Simulation summary

HSE06 hybrid DFT predicts that ordered Si0.5Sn0.125Ge0.375 (Fmm2, No. 42) has a calculated bandgap of 0.81 eV.